tetragonal Co3Al2Si (P4/mmm, #123), compare: elements by LDA => calculated Kohn–Sham gap in the local-density approximation (LDA) 0.00 eV
ScHfGe4 (Amm2), compare: mixture by LDA => calculated Kohn–Sham gap in the local-density approximation (LDA) 0.00 eV